Br1 Mo1 O4 Sm1 in P-1
functional: r2SCAN meta-GGA
effective electron mass at 16° to the ab-plane normal: 1.1 mₑ
electron effective mass at 9° from the normal to the ac plane: 1.6 mₑ
electron mass 10° off the a-axis: 1.8 mₑ

Cl4 Cs2 F2 Te1 in I4/mmm
functional: r²SCAN+rVV10
ab-plane effective electron mass: 0.60 mₑ
conduction-band effective mass along c: 24 mₑ

C16H14Cl2CuN4S2 in P21/c
functional: r²SCAN+rVV10
conduction-band effective mass along b: 32 mₑ

Mg3 O16 V8 Zn1 in C2
functional: r²SCAN+U
conduction-band effective mass along b: 11 mₑ
electron effective mass m_e* at 16° to [10−1]: 15 mₑ
electron effective mass m_e* at 16° to [101]: 16 mₑ

Ca4 Ce3 N8 Np1 in R-3m
functional: r2SCAN meta-GGA
ab-plane effective electron mass: 23 mₑ
conduction-band effective mass along c: 7.5 mₑ

CH4N5Cl in Cc
functional: r²SCAN+rVV10
electron mass 2° off the a-axis: 1.3 mₑ
effective electron mass at 2° to the ab-plane normal: 42 mₑ

Br6 Ca1 Tl1 V1 in C2/c
functional: r²SCAN+U+rVV10
electron effective mass m_e* at 16° to [101]: 2.1 mₑ
electron effective mass m_e* at 18° to [10−1]: 4.3 mₑ
conduction-band effective mass along b: 4.8 mₑ

AgCuNp2O8 in P-1
functional: r2SCAN meta-GGA
electron effective mass m_e* at 14° to [1−10]: 3.3 mₑ
electron effective mass m_e* at 16° to [110]: 9.7 mₑ

Cl6 Mo1 Rb1 in C2/c
functional: r²SCAN+U+rVV10
electron mass 7° off the a-axis: 2.5 mₑ
conduction-band effective mass along b: 3.9 mₑ
effective electron mass at 7° to the ab-plane normal: 8.1 mₑ

Ag1 O2 Rh1 in P63/mmc
functional: r2SCAN meta-GGA
ab-plane effective electron mass: 0.52 mₑ
conduction-band effective mass along c: 0.44 mₑ

LiZnAsS4 in I-4
functional: r2SCAN meta-GGA
ab-plane effective electron mass: 1.4 mₑ
conduction-band effective mass along c: 0.95 mₑ

La6 O12 Os1 in R-3
functional: r2SCAN meta-GGA
ab-plane effective electron mass: 29 mₑ
conduction-band effective mass along c: 15 mₑ

Cr1 Mg2 O4 in C2/c
functional: r²SCAN+U
conduction-band effective mass along a: 2.2 mₑ
conduction-band effective mass along b: 2.4 mₑ
effective electron mass along c*: 5.2 mₑ

Mg1 Mn1 O6 Te1 in P312
functional: r²SCAN+U
ab-plane effective electron mass: 2.8 mₑ
conduction-band effective mass along c: 2.5 mₑ

β-beryllia
functional: r2SCAN meta-GGA
ab-plane effective electron mass: 0.62 mₑ
conduction-band effective mass along c: 0.55 mₑ

Br4 Cl1 Fr5 in Immm
functional: r²SCAN+rVV10
conduction-band effective mass along c: 0.34 mₑ
conduction-band effective mass along b: 0.34 mₑ
conduction-band effective mass along a: 0.35 mₑ

Cl2 Ir1 P1 in P3m1
functional: r²SCAN+rVV10
ab-plane effective electron mass: 0.67 mₑ
conduction-band effective mass along c: 0.91 mₑ

H1 K1 Rb2 Te1 in P4/mmm
functional: r²SCAN+rVV10
ab-plane effective electron mass: 0.45 mₑ
conduction-band effective mass along c: 0.48 mₑ

PbTa3(PO4)6 in R3
functional: r2SCAN meta-GGA
ab-plane effective electron mass: 6.8 mₑ
conduction-band effective mass along c: 5.7 mₑ

As3 Br1 O6 Pb2 in P21/m
functional: r2SCAN meta-GGA
effective mass m_n* for electrons 6° away from the c axis: 0.83 mₑ
conduction-band effective mass along b: 0.90 mₑ
effective electron mass at 6° to the a* axis: 1.5 mₑ

F6 Fr2 Ga1 Li1 in P-3m1
functional: r2SCAN meta-GGA
ab-plane effective electron mass: 0.44 mₑ
conduction-band effective mass along c: 0.41 mₑ

Pb2FePaO8 in Cmmm
functional: r2SCAN meta-GGA
conduction-band effective mass along c: 0.54 mₑ
conduction-band effective mass along a: 0.54 mₑ
conduction-band effective mass along b: 1.1 mₑ

C14H10ClNO3S in P-1
functional: r²SCAN+rVV10
effective electron mass m*_e (∥ [1−10]): 3.9 mₑ
electron effective mass m_e* at 3° to [110]: 45 mₑ

B1 Ba1 Na1 Se3 in C2/m
functional: r²SCAN+rVV10
effective mass m_n* for electrons 3° away from the c axis: 0.88 mₑ
conduction-band effective mass along b: 1.0 mₑ
effective electron mass at 3° to the a* axis: 2.9 mₑ